Calculated properties

compound & symmetry & case & theory & remark & result \\
\hline
Y2ScBN4 & Cm & - & r2SCAN+rVV10 & doubtful: it relaxed to a cell whose proportions differ from the given one's by over 8% & calculated energy band gap 2.21 eV \\
MnTiCl₆ & - & 2D slab, -1.2% biaxial strain in its plane & PBE+D2 & - & magnetic moment per atom 0.62 μB per atom \\
h-BN & P63/mmc & -4.5% biaxial strain in the (0001) plane & DFT (LDA) & doubtful & mh* (harmonic average over directions) 0.879 m₀ \\
rhombohedral Hf₂Ti₃CN₄ & R3m & -1% biaxial strain in the (0001) plane & MACE-MPA-0 (machine-learned potential) & - & average volume per atom 10.5 Å³/atom \\